Within DFT (PBE), Ba3Ca2LaSi3 (Pmmn) is found to have a net moment of 0.00 μB per atom.
Ca2F7Y (C2) was studied in r2SCAN+rVV10, where its net moment equals 0.00 μB per atom.
BiBrCdO2 (P21/m) was studied in r2SCAN+rVV10, where its net moment equals 0.00 μB per atom.
Within r2SCAN meta-GGA, Cu7Rb2S4Te2 (Cmm2) is found to have a net moment of 0.00 μB per atom.
B2S4Zn (P21) was studied in r2SCAN meta-GGA, where its net moment equals 0.00 μB per atom.
Within r2SCAN+rVV10, Be2Ga2S5 (P-4) is found to have a net moment of 0.00 μB per atom.
Ir3Te6Se2 (R-3) was studied in r2SCAN meta-GGA, where its net moment equals 0.05 μB per atom.
AlBrSe2Tl2 (I-4m2) was studied in HSE06+D3, where its net moment equals 0.00 μB per atom.
Within HSE06 hybrid DFT, zinc monoxide (P63mc) is found to have a net moment of 0.00 μB per atom.
Within r2SCAN+rVV10, ZrSiTe (I4/mmm) is found to have a net moment of 0.00 μB per atom.
CaPbPd6 (P4/mmm) was studied in r2SCAN meta-GGA, where its net moment equals 0.00 μB per atom.
Within r2SCAN+rVV10, IrKP (P4/nmm) is found to have a net moment of 0.00 μB per atom.
GaMgNi2 (Fm-3m) was studied in r2SCAN meta-GGA, where its net moment equals 0.00 μB per atom.
Within r2SCAN meta-GGA, RbLiSc2O4 (R3m) is found to have a net moment of 0.00 μB per atom.
CsInO2 (I-42d) was studied in r2SCAN meta-GGA, where its net moment equals 0.00 μB per atom.
Within r2SCAN meta-GGA, BaH5Na2Rb (P4/mmm) is found to have a net moment of 0.00 μB per atom.